revPBE run on ordered Sc0.5Al0.5N (11-20) (P3m1, No. 156), film thickness 10.0 Å finished: electron affinity = 1.89 eV
MACE-MPA-0 (machine-learned potential) run on MoReS2Te2 (Imm2, No. 44), neutral rhenium vacancy defect, 24-atom cell, chemical potentials of the pure elements finished: formation energy = 2.34 eV
GGA-PBE run on MoSeTe, neutral selenium-on-molybdenum antisite in a sheet, 36-atom simulation cell finished: calculated gap between filled and empty levels = 0.000 eV
GGA-PBE run on Sn3N4 (tin nitride) (I4_1/amd, No. 141), antimony dopant on a tin site (4-fold site), 1 out of 12 finished: lattice constant a = 6.494 Å, lattice constant c = 9.165 Å, mean distance from the doped site to its 4 nearest neighbours = 2.140 Å, change in volume per atom = 1.253 %
GGA-PBEsol run on pyrite platinum diphosphide (001), film thickness 11.4 Å finished: calculated smallest direct gap = 0.233 eV
SevenNet-0 (machine-learned potential) run on YSc2N3 (Immm) finished: bulk modulus = 199 GPa
GGA-PBE run on GaAl5N6 (gallium aluminum nitride) (Cm, No. 8), neutral aluminum vacancy defect (site 4 of 5), 36-atom simulation cell finished: mean outward shift of the defect site's first shell of neighbours = 0.210 Å, largest shift of a host atom = 0.223 Å
SevenNet-0 (machine-learned potential) run on Zr3TiPt4Si4 (Pm), Ni substituting for Pt (site 4 of 4), 1 in 8 finished: substitution energy = 0.62 eV
GGA-PBE run on NbSSe (P3m1, No. 156), atomically thin sheet, 3L (remark: doubtful) finished: work function = 4.91 eV
GGA-PBE run on CN4Ti5 (I4/m, No. 87), tungsten dopant on a titanium site (next to 2 C and 4 N), 1 out of 15 finished: substitution energy = 2.85 eV
GGA-PBE run on CoGePtSi (001) (P2_1, No. 4), film thickness 16.5 Å finished: work function = 5.21 eV
HSE06@PBE run on BiSb3Se2Te4, atomically thin sheet finished: calculated band gap = 1.28 eV